{"formula": "N₃NbTi₂", "sg": "#139", "xc": "PET-OMat-S (machine-learned potential)", "E_form [eV atom⁻¹]": -1.48}
{"formula": "Al₂CoIr", "sg": "#225", "case": "(110) surface, 16.5 Å thick film", "xc": "LDA", "remark": "doubtful: it includes the strain energy of another functional's geometry", "surface energy σ [J/m2]": 2.29}
{"formula": "O₅Ta₂", "sg": "#65", "case": "(010) surface, 6.6 Å thick film", "xc": "r2SCAN", "surface energy σ [J/m2]": 0.82}
{"formula": "ordered FeS₀.₅Se₀.₅", "sg": "#99", "xc": "PBE+D3(BJ)", "remark": "doubtful", "minimum optical phonon frequency ω_min at the Γ point (imaginary modes negative) [cm-1]": 189.7}